Simulation summary

1. vacuum-separated HfO2 (101) slab containing 8 cation planes and constructed from the non-centrosymmetric orthorhombic structure (space group Pca2_1), polar axis [001], H2O-covered surfaces (3 H2O/36 Å² each): r²SCAN+rVV10 (remark: not checked against measurements; it may have no barrier to the lower form; only metastable) spacing between cation layers 7 and 8 (counted from the polarization's positive face) 1.862 Å
2. slab model of the monoclinic Hf0.5Zr0.5O2 (011) surface (P21/c, free-standing, 8 cation layers), ordering: alternating Hf/Zr planes, surface substitution: O → NH, 1 per face per cell, cell area: 38 Å²: r²SCAN+rVV10 (remark: not checked against measurements; sensitive to the arrangement of H) spacing between cation layers 7 and 8 (counted from the face with the higher vacuum level) 1.316 Å